First-principles data

[r²SCAN+D3(BJ)-ATM] (11-20)-oriented MgCd2HgTe4 surface (R3m), t_film = 9.2 Å (remark: doubtful: it includes the strain energy of another functional's geometry): surface formation energy = 0.34 J m-2
[SG4] (11-20)-oriented RbZnP surface (P-6m2), t_film = 10.1 Å (remark: doubtful: it includes the strain energy of another functional's geometry): surface formation energy = 0.44 J m-2
[DFT-r2SCAN] (0001)-oriented ZrTi2Ni9 surface (R-3m), t_film = 18.7 Å: surface formation energy = 2.47 J m-2
[DFT-r2SCAN] (001)-oriented AuHgS surface (C2/m), t_film = 6.5 Å: surface formation energy = 0.68 J m-2
[PET-OMat-S (machine-learned potential)] (110)-oriented NbWO4 surface (I4_1md), t_film = 7.3 Å: surface formation energy = 1.02 J m-2
[PET-MAD-S 1.6 (machine-learned potential)] (11-20)-oriented Pb2CdSTe2 surface (P-3m1), t_film = 10.8 Å: surface formation energy = 0.27 J m-2
[DFT (LDA)] (110)-oriented WTiO4 surface (Pmc2_1), t_film = 7.2 Å (remark: doubtful: it includes the strain energy of another functional's geometry): surface formation energy = 0.90 J m-2
[MACE-MPA-0 (machine-learned potential)] (110)-oriented Sc3CoIn2 surface (P4/mmm), t_film = 4.5 Å: surface formation energy = 0.99 J m-2
[DFT (LDA)] (010)-oriented zinc diphosphide surface (Pna2_1), t_film = 7.6 Å (remark: doubtful: it includes the strain energy of another functional's geometry): surface formation energy = 1.35 J m-2
[r²SCAN+SOC] RhPtGe2 (Pmn21), (010) surface, 16.6 Å film (remark: doubtful: it includes the strain energy of another functional's geometry): surface formation energy = 2.03 J m-2
[PBEsol+SOC] Ti3Pd4In2 (P-3m1), (0001) surface, 8.5 Å film (remark: doubtful: it includes the strain energy of another functional's geometry): surface formation energy = 1.88 J m-2
[MACE-MPA-0 (machine-learned potential)] PbS (P63/mmc), (11-20) surface, 10.2 Å film: surface formation energy = 0.34 J m-2
[PET-OMat-S (machine-learned potential)] (11-20)-oriented Hf2GaC surface (P6_3/mmc), t_film = 6.5 Å: surface formation energy = 1.94 J m-2
[DFT (LDA)] (110)-oriented RuPdAs surface (F-43m), t_film = 8.1 Å (remark: doubtful: it includes the strain energy of another functional's geometry): surface formation energy = 1.76 J m-2
[DFT-PBEsol] (0001)-oriented Pt3In surface (P6_3/mmc), t_film = 9.2 Å: surface formation energy = 1.57 J m-2
[PBEsol+U] Mg2Zn3S2Te3 (R3m), (11-20) surface, 8.4 Å film (remark: doubtful: it includes the strain energy of another functional's geometry): surface formation energy = 0.31 J m-2
[mBEEF] (10-11)-oriented In6Al7 surface (R-3m), t_film = 14.3 Å (remark: doubtful: it includes the strain energy of another functional's geometry): surface formation energy = 0.60 J m-2
[DFT-HSE06] (101)-oriented BaMn2Ge2 surface (I4/mmm), t_film = 11.5 Å (remark: doubtful: it includes the strain energy of another functional's geometry): surface formation energy = 0.86 J m-2
[PET-OMat-S (machine-learned potential)] (110)-oriented Ti4MnRh3 surface (P4/mmm), t_film = 4.2 Å: surface formation energy = 1.92 J m-2
[SevenNet-l3i5 (machine-learned potential)] (10-10)-oriented Ti6CoSe2 surface (P-62m), t_film = 11.9 Å: surface formation energy = 0.80 J m-2
[r²SCAN+D3(BJ)] (101)-oriented YbPb surface (P4/mmm), t_film = 5.5 Å (remark: doubtful: it includes the strain energy of another functional's geometry): surface formation energy = 0.79 J m-2
[PET-MAD-S 1.6 (machine-learned potential)] (100)-oriented Li2BaSiTe4 surface (I-42m), t_film = 11.2 Å: surface formation energy = 0.31 J m-2
[DFT-HSE06] (11-20)-oriented Cd3ZnS3Te surface (R3m), t_film = 8.3 Å (remark: doubtful: it includes the strain energy of another functional's geometry): surface formation energy = 0.57 J m-2
[PET-OMat-S (machine-learned potential)] (11-20)-oriented Li2BaSrBi2 surface (P-3m1), t_film = 9.9 Å: surface formation energy = 0.46 J m-2
[DFT-HSE06] (110)-oriented Ta5Mo3 surface (P4/mmm), t_film = 11.4 Å (remark: doubtful: it includes the strain energy of another functional's geometry): surface formation energy = 2.77 J m-2
[optPBE-vdW] (010)-oriented Sc3Rh surface (Pnma), t_film = 8.4 Å (remark: doubtful: it includes the strain energy of another functional's geometry): surface formation energy = 1.34 J m-2
[SevenNet-0 (machine-learned potential)] (101)-oriented Ta5Pd surface (P4/mmm), t_film = 12.4 Å: surface formation energy = 2.49 J m-2
[EAM (force field)] (100)-oriented Fe2Ni surface (Pnma), t_film = 10.0 Å: surface formation energy = 1.98 J m-2
[DFT-HSE06] (100)-oriented Co2Ni3Al2 surface (C2/m), t_film = 7.5 Å (remark: doubtful: it includes the strain energy of another functional's geometry): surface formation energy = 2.03 J m-2
[DFT-HSE06] BaRh4Sn6 (I-42m), (001) surface, 14.4 Å film (remark: doubtful: it includes the strain energy of another functional's geometry): surface formation energy = 1.00 J m-2
[DFT-HSE06] (101)-oriented MnCo5 surface (P4/mmm), t_film = 7.1 Å (remark: doubtful: it includes the strain energy of another functional's geometry): surface formation energy = 2.22 J m-2
[PET-OMAD-S (machine-learned potential)] Li2MgIn (Fm-3m), (110) surface, 14.1 Å film: surface formation energy = 0.66 J m-2